Calculated properties

## cubic SnMg₂
DFT (PBE) results
E_form: -0.19 eV per atom
observed: formation enthalpy = -74 kJ/mol (fluorite structure, relative to gray tin)

## TaSiC₂ (space group P6₃mc)
DFT (PBE) results
E_form: 0.07 eV per atom

## SrF2 (space group Pnma)
DFT (PBEsol) results
remark: doubtful: it includes the strain energy of another functional's geometry
E_form: -3.91 eV per atom
observed: SrF2 (Fm-3m): formation enthalpy = -289 kcal/mol (298 K)

## ReMoS₄ (space group Cm)
PBE+D3(BJ) results
E_form: -0.71 eV per atom